Simulation summary

r²SCAN+rVV10 run on cubic CuBr(100)/cubic BeTe(100), fit 2 finished: work of separation = 1.35 J/m², shortest distance across = 2.40 Å, interface dipole = -0.19 eV
r2SCAN meta-GGA run on Lu3Pd/a-HfO2 (remark: a learned potential made the glass) finished: work function of the parted electrode = 3.143 eV, unrelaxed work of separation = 3.927 J/m²